Calculated properties

| crystal | symmetry | method | volume-normalised absorption cross-section of a small spherical particle in water over 400–700 nm [μm²/μm³] | volume-normalised absorption cross-section of a small spherical particle in water over 700–1350 nm [μm²/μm³] |
|---|---|---|---|---|
| LaMgZn | P-6m2 | r2SCAN meta-GGA | 23 | 4.7 |
| CaNi4Cu | F-43m, #216 | r2SCAN meta-GGA | 18 | 4.8 |